Calculated properties

[HSE06 ΔSCF] SiO2 on Si(001) under 1.5% biaxial compression, Si atom (bonded to 3 Si at 2.31 to 2.37 Å; 0.0 Å from the defect's centre; 0.7 Å into the Si from the interface) at a Si dangling bond (backed by three Si, a centre of the Pb family) (charge -1; 0.7 Å into the Si from the interface) in a stack (remark: atoms' shifts narrowly missed their lab check; one small model of the interface; the frozen core made Si's shifts 12% too large in test molecules): Si 2p binding energy minus its mean over interior atoms of the silicon without the defect = -1.49 eV
[r2SCAN ΔSCF] diamond cubic silicon, pair made of an interstitial sodium atom and an indium substitutional, charge 0, atom: Si with 3 Si at 2.33 to 2.40 Å, 1 In at 2.61 Å and 1 Na at 2.81 Å, 2.6 Å from the defect (remark: such values missed their lab check; one k-point can split like atoms by about 0.3 eV; the frozen core may make Si's shifts 10 to 20% too large): Si 2p core-level shift relative to the perfect crystal = -0.44 eV, initial-state term of ΔEB(Si 2p) (defective minus perfect crystal) = -0.37 eV, final-state contribution to the Si 2p core-level shift relative to the perfect crystal = -0.07 eV
[r2SCAN ΔSCF on HSE06 geometries] atomistic model 3 of SiO2 on the basal planes of 4H-SiC, Si atom (bonded to 4 C at 1.78 to 1.93 Å; 1.8 Å from the defect's centre; 1.3 Å into the 4H-SiC from the interface at the C face (000-1) of 4H-SiC) at a C dangling bond (backed by three Si) (charge -1; 0.8 Å into the 4H-SiC from the interface at the C face (000-1) of 4H-SiC) in a stack (remark: atoms' shifts narrowly missed their lab check; one small model of the interface; the frozen core made Si's shifts 12% too large in test molecules): Si 2p BE shift vs. the same atom without the defect = -1.02 eV